Crystal; Case; Method; Remark; ZPE correction to the forward barrier (H) [eV]; ΔZPE of the forward barrier for D [eV]; Zero-point vibrational energy correction to the reverse activation barrier, ordinary hydrogen (¹H) [eV]; ZPE(transition state) − ZPE(final state) for deuterium [eV]; Reaction ZPE change, products minus reactants, with ¹H [eV]; Difference in zero-point energy between products and reactants, with deuterium [eV]
O vacancy near the interface of SiO2 on Si-strained Si0.75Ge0.25(001); 5.7 Å into the amorphous SiO2 from interface 1, total charge 0, reaction: Si-Si + H2 → Si-H + H-Si; DFT-r2SCAN; "one path at one site in one model; only H's modes are counted; not checked against measurements"; -0.032; -0.023; -0.103; -0.073; 0.071; 0.050
regular Zn-O bond near the a-Al2O3/a-In3GaZn2O8 interface; 0.6 Å into the amorphous In3GaZn2O8 from interface 2, total charge 0, reaction: Zn-O + H2 → Zn-H + H-O; DFT-r2SCAN; "one path at one site in one model; may include a change elsewhere in the stack; the reactants have a lower arrangement; only H's modes are counted; not checked against measurements"; -0.041; -0.029; -0.056; -0.039; 0.014; 0.010
silicon dangling bond back-bonded to three carbon atoms near the interface of Al2O3 with the (0001) face of 4H-SiC; 0.8 Å into the 4H-SiC from interface 1, the Si face, (0001), of 4H-SiC against Al2O3, total charge +1, reaction: Si-H → bare Si + H in a nearby bond; DFT-r2SCAN; "one path at one site in one model; the end is hardly a minimum; only H's modes are counted, with one too many at the saddle; the same calculation in HSE06 missed its lab check"; 0.035; 0.025; -0.012; -0.008; 0.047; 0.033
threefold-coordinated Ga atom with one dangling bond and three N neighbours, near the interface between Si3N4 and the polar faces of GaN; 0.6 Å into the GaN from interface 1, the Ga face, (0001), of GaN against Si3N4, total charge 0, reaction: Ga-H + HF → Ga-F + H2; DFT-r2SCAN; "one path at one site in one model; a doubtful saddle; no saddle lies above both ends; only H's modes are counted; not checked against measurements"; 0.000; 0.000; -0.020; -0.014; 0.020; 0.014